La2RuN3 (Immm)
functional: mBJ
calculated excess of the least direct gap over the band gap in mBJ: 0.02 eV